Calculated properties

* ZrP2O6F2 (P-3m1): r²SCAN+rVV10 frequency of the lowest-lying optical mode 12 cm^-1, max. Gamma-point phonon frequency (incl. LO/TO splitting) 1291 cm^-1